{"compound": "reaction Rh(C2H4)2(Cp)* + H* → Rh(C2H4)2* + CpH* on Rh(111)", "method": "RPBE//rev-vdW-DF2", "remark": "this method puts whole depositions too far uphill", "ΔEr (each adsorbed species calculated separately) [eV]": -0.73}
{"compound": "otherwise H-passivated Si(001)-(2 × 1) surface", "system": "reaction SnCl2(g) → SnCl2* (addition to dangling bonds; the Sn atom bridges the two sites) at the two atoms of one dimer (bare Si and bare Si), simulation box cross-sectional area: 2.36 nm2", "method": "HSE06-D3(BJ)//r²SCAN+rVV10", "remark": "not checked against measurements", "reaction energy relative to the separated reactants [eV]": -1.65}
{"compound": "the reaction RuO(Me-amd)* → RuO* + Me-amd* on Ru(10-11)", "system": "Me-amd: N,N'-dimethylacetamidinate", "method": "optB88-vdW//rev-vdW-DF2", "remark": "this method puts whole depositions too far uphill", "ΔEr (each adsorbed species calculated separately) [eV]": -0.01}
{"compound": "surface reaction CH3CH(CH2)NCH_ads → CH3CH(CH)NCH_ads + H_ads on CoAl(110), Al/Co termination", "method": "rev-vdW-DF2", "remark": "not checked against measurements", "ΔEr (each adsorbed species calculated separately) [eV]": 0.08}
{"compound": "elementary step HCl* → Cl* + H* on O/Mo(110) (O precoverage 10.7 nm⁻²)", "system": "slab area 1.12 × 10⁻¹⁴ cm² per cell", "method": "RPBE//rev-vdW-DF2", "remark": "not checked against measurements; an adsorbed state may be short-lived; the layer rearranges into a lower form than its reference; the layer has a lower arrangement that the search missed", "ΔEr (each adsorbed species calculated separately) [eV]": -1.38}
{"compound": "amorphous Si3N4 with 4.3×10¹⁴ cm⁻² NH2 and 4.3×10¹⁴ cm⁻² NH", "system": "reaction Mo(NMe2)4 → MoC8H24N4* (in which the surface's N-Si bond parts; Mo(NMe2)4 = tetrakis(dimethylamido)molybdenum), 1.16 nm² of surface per supercell", "method": "ωB97M-V//r²SCAN+rVV10", "remark": "not checked against measurements; a structure isn't fully relaxed; its edge-sharing tetrahedra may be unusually reactive; one patch of a glass that a learned potential made; other bonds change too; the slab has a lower form", "final-state energy with products adsorbed, relative to reactants at infinite separation [eV]": -1.42}
{"compound": "H-precovered 4H-SiC(000-1) surface with bilayer steps, bare only where the reaction needs open sites", "system": "reaction SiH2Cl* + H* → SiH2* + HCl(g) (elimination from an adsorbed fragment; the group's Cl leaves with the other site's H, and its Si atom bonds to that site) at two neighbouring atoms of a step's edge (Si-SiH2Cl and Si-H), slab model with a 2.62 nm² lateral cell", "method": "ωB97M-V//r²SCAN+rVV10 with a CCSD(T) cluster correction", "remark": "not checked against measurements", "overall reaction energy, products separated [eV]": 2.48, "ΔE_rxn (adsorbed products, before desorption) [eV]": 2.24, "desorption energy E_des (gaseous product) [eV]": 0.24}
{"compound": "dissociation of adsorbed SiFI2 into adsorbed SiFI and I on Si/Ti-terminated C54 TiSi2(131) (a < b < c setting)", "method": "RPBE//rev-vdW-DF2", "remark": "not checked against measurements", "ΔEr (each adsorbed species calculated separately) [eV]": -0.80}
{"compound": "the reaction Ta(NH2)Cl* → Ta(NH)Cl* + H* on N-terminated ε-TaN(10-11)", "method": "rev-vdW-DF2", "remark": "this method puts whole depositions too far uphill", "ΔEr (each adsorbed species calculated separately) [eV]": -0.98}
{"compound": "bare Cu(111)", "system": "reaction C6H4N3* + H2O → benzotriazole + OH* at a full inhibitor layer of benzotriazole (bound by benzotriazole → C6H4N3* + ½ H2; 4.7 per nm²), 1.48 nm² cell", "method": "optB88-vdW//r²SCAN+rVV10", "remark": "r2SCAN+rVV10 missed its lab check on layers' densities and losses; other bonds change too", "net reaction energy with reactants and products at infinite separation [eV]": 1.00, "desorption energy E_des of the gas-phase product [eV]": 1.36}
{"compound": "AlCl3F(ads) → AlCl2F(ads) + Cl(ads) on RhAl(110) with mixed Al/Rh termination", "method": "optB88-vdW//rev-vdW-DF2", "remark": "this method puts whole depositions too far uphill", "ΔEr (each adsorbed species calculated separately) [eV]": -0.22}
{"compound": "the reaction Ni(CH3N(CH3)CH2C(CH3)O)(dmap)* → Ni(dmap)* + CH3N(CH3)CH2C(CH3)O* on Si-terminated NiSi2(111)", "system": "dmap: 1-dimethylamino-2-propoxide", "method": "optB88-vdW//rev-vdW-DF2", "remark": "this method puts whole depositions too far uphill", "ΔEr (each adsorbed species calculated separately) [eV]": -1.23}
{"compound": "otherwise clean GaAs(110) surface", "system": "reaction H* + H* → H2(g) (recombinative desorption) at two top atoms that surface each other across a trough (Ga-H and As-H), slab model with a 1.35 nm² lateral cell", "method": "r²SCAN+rVV10", "remark": "not checked against measurements", "overall reaction energy, products separated [eV]": -0.20, "ΔE_rxn (adsorbed products, before desorption) [eV]": -0.28, "desorption energy E_des (gaseous product) [eV]": 0.08}
{"compound": "reaction chain-C6* → 2 CCC* on Ru/Si-terminated CsCl-type RuSi(110)", "system": "chain-C6: a chain of bare carbon atoms", "method": "r²SCAN+rVV10//rev-vdW-DF2", "remark": "not checked against measurements", "ΔEr (each adsorbed species calculated separately) [eV]": 0.48}
{"compound": "hydroxylated monoclinic ZrO2 (-111) surface with a bridging OH density of 4.5 nm⁻²", "system": "reaction O-H* + Hf(MeCp)2Me(OMe) → O-Hf(MeCp)2(OMe)* + CH4 (Hf(MeCp)2Me(OMe) = methoxo(methyl)bis(methylcyclopentadienyl)hafnium), 1.33 nm² of surface per supercell", "method": "rev-vdW-DF2//r²SCAN+rVV10", "remark": "not checked against measurements; other bonds change too", "final-state energy with products adsorbed, relative to reactants at infinite separation [eV]": -2.91, "net reaction energy with reactants and products at infinite separation [eV]": -2.75, "desorption energy E_des of the gas-phase product [eV]": 0.17}
{"compound": "SiF* + * → F* + Si* on Si-terminated tetragonal MoSi2(112), with * a surface site", "method": "rev-vdW-DF2", "remark": "not checked against measurements; the surface itself rearranges", "ΔEr (each adsorbed species calculated separately) [eV]": -0.63}